LAK predicts that monoclinic SnCu₂Pd₂ (C2/m) has a N(E) within ~0.2 eV of EF of 0.361 states/eV per atom.
DFT (LDA) predicts that Pb2HfNbO6 (P4/mmm) (remark: doubtful) has a N(E) within ~0.2 eV of EF of 0.406 states/eV per atom.
WC gives hexagonal TiHfP (P-62m) a N(E) within ~0.2 eV of EF of 0.896 states/eV per atom.
DFT (r2SCAN) predicts that tetragonal In₄SbSe₃ (I4/mmm) ((001) in-plane biaxial strain of -0.5%) has a N(E) within ~0.2 eV of EF of 0.362 states/eV per atom, a ΔE vs. the undeformed cell of 0.426 meV per atom and a mean in-plane normal stress in the tension-positive convention of -0.499 GPa.
HSEsol gives monoclinic ordered Sr₀.₅Ca₀.₅PdSn₂Si (C2) a N(E) within ~0.2 eV of EF of 0.283 states/eV per atom.
HSEsol gives Ba5Si (P4/mmm) a N(E) within ~0.2 eV of EF of 0.965 states/eV per atom.
hybrid DFT (HSE06) predicts that hexagonal Ag₄PtSr (P-6m2) has a N(E) within ~0.2 eV of EF of 0.229 states/eV per atom.
HISS gives tetragonal Al₈Ir (I4/mmm) a N(E) within ~0.2 eV of EF of 0.357 states/eV per atom.
BEEF-vdW gives Hf3NbRu3Co (Amm2) a N(E) within ~0.2 eV of EF of 0.520 states/eV per atom, a spin polarization P close to the Fermi level of 24.33 % and a highest spin magnetic moment among all atomic sites of 1.302 Bohr magnetons.
BEEF-vdW gives tetragonal VHfSb (I4/mmm) a N(E) within ~0.2 eV of EF of 0.578 states/eV per atom.
mBEEF gives trigonal Al₃CuNi₂ (P3m1) (lattice fixed to that of Ni₂AgAl₃) a N(E) within ~0.2 eV of EF of 0.443 states/eV per atom.
vdW-DF-C09 gives hexagonal Pd₅Si (P-62m) a N(E) within ~0.2 eV of EF of 0.680 states/eV per atom.
DFT (LDA) gives HfTiRhAu3 (P4mm) a N(E) within ~0.2 eV of EF of 0.754 states/eV per atom.
rSCAN gives Heusler LuNi2Sn (Fm-3m) (on the lattice of UNi2Sn) a N(E) within ~0.2 eV of EF of 0.624 states/eV per atom, an average band velocity magnitude at EF of 4.094 10⁵ m/s and a highest spin magnetic moment among all atomic sites of 0.000 Bohr magnetons.
optB88-vdW gives orthorhombic Bi₃Sb₂Se (Immm) a N(E) within ~0.2 eV of EF of 0.662 states/eV per atom, a Voigt–Reuss–Hill shear modulus of 14.52 GPa, a Young's modulus E in the Hill approximation of 39.61 GPa, a polycrystalline Poisson's ratio ν (Hill average) of 0.364, a longitudinal wave speed cL in a polycrystal of 2.910 km/s and a transverse sound velocity vt of the polycrystalline aggregate of 1.344 km/s.
AM05 gives B2 RuTa a N(E) within ~0.2 eV of EF of 1.562 states/eV per atom and an average band velocity magnitude at EF of 3.279 10⁵ m/s.